First-principles data

r2SCAN+rVV10 predicts that C24H20Cd2Cl2N12O2 in P-1 has a minimum oxygen–hydrogen bond distance d_min of 0.96 Å, a minimum carbon–hydrogen bond distance d_min of 1.08 Å, a N–N nearest-neighbor distance of 1.15 Å, a minimum carbon–nitrogen bond distance d_min of 1.33 Å, a minimum cadmium–nitrogen bond distance d_min of 2.26 Å and a minimum hydrogen–chlorine bond distance d_min of 2.29 Å.
r²SCAN gives rubidium thallium fluoride (Rb3TlF7) in Cm a minimum thallium–fluorine bond distance d_min of 2.16 Å and a minimum rubidium–fluorine bond distance d_min of 2.71 Å.
r²SCAN gives Ti3NbFe in C2/m a minimum titanium–iron bond distance d_min of 2.53 Å and a minimum titanium–niobium bond distance d_min of 2.81 Å.
r2SCAN+rVV10 predicts that potassium silver sulfide (KAgS) in Pnma has a minimum silver–sulfur bond distance d_min of 2.37 Å and a minimum potassium–sulfur bond distance d_min of 3.11 Å.
r2SCAN+rVV10 predicts that C5H4BaN2O5 in P-1 has a minimum barium–oxygen bond distance d_min of 2.70 Å.
r2SCAN+rVV10 gives antimony arsenide (SbAs) in P2_13 a minimum antimony–arsenic bond distance d_min of 2.68 Å.
r²SCAN predicts that Li2PbNpS4 in P2/m has a minimum neptunium–sulfur bond distance d_min of 2.65 Å, a minimum lithium–sulfur bond distance d_min of 2.68 Å and a minimum lead–sulfur bond distance d_min of 2.91 Å.
r2SCAN+U predicts that FeCd2SbO6 in R3 has a minimum antimony–oxygen bond distance d_min of 1.98 Å, a minimum iron–oxygen bond distance d_min of 1.99 Å and a minimum cadmium–oxygen bond distance d_min of 2.21 Å.